Computed values

Task: estimate the DFT (PBEsol) result for NaCa2TaO5 [Immm].
Answer: electron effective mass m* 1.57 m_e

Q: What does DFT (PBEsol) give for Sc2YAlO6 [R-3]?
A: The electron effective mass m* is 1.74 m_e.

Q: What does r2SCAN meta-GGA give for Sr3Sc2Cu2O5Se2 [I4/mmm]?
A: The electron effective mass m* is 0.34 m_e.

Q: What does r2SCAN+D3(BJ) give for MgTiF6 [Fm-3m] (remark: doubtful)?
A: The electron effective mass m* is 6.24 m_e.

Q: What does r2SCAN meta-GGA give for YAlF6 [Fm-3m]?
A: The electron effective mass m* is 0.63 m_e.

Q: What does r2SCAN meta-GGA give for Sn4S7O [P1]?
A: The electron effective mass m* is 0.40 m_e.

Task: estimate the WC result for Ba2CdF6 [Immm].
Answer: electron effective mass m* 0.61 m_e

Q: What does mBJ give for YSc2AlN4 [Pmmm]?
A: The electron effective mass m* is 0.38 m_e.

Q: What does r2SCAN+D3(BJ) give for Sb3AsO4F4 [P1] (remark: doubtful: it relaxed to a cell whose proportions differ from the given one's by over 8%)?
A: The electron effective mass m* is 1.14 m_e.

Task: estimate the DFT-LDA result for Na2ScAsS4 [P2/m].
Answer: electron effective mass m* 0.28 m_e

Q: What does r2SCAN meta-GGA give for CsRbTl2Hg2S4 [P2]?
A: The electron effective mass m* is 0.44 m_e.

Task: estimate the DFT (PBEsol) result for Zn6SeTe5 [R3].
Answer: electron effective mass m* 0.10 m_e

Q: What does r2SCAN meta-GGA give for Sn2PbGe3Te6 [P1] (remark: doubtful)?
A: The electron effective mass m* is 0.21 m_e.

Q: What does r2SCAN meta-GGA give for KNaZr2O6 [Cm]?
A: The electron effective mass m* is 1.24 m_e.

Task: estimate the OFR2 result for Zn2Cd3S3Se2 [R3m].
Answer: electron effective mass m* 0.11 m_e

Task: estimate the SCAN+rVV10 result for RbKO2 [C2/c].
Answer: electron effective mass m* 0.97 m_e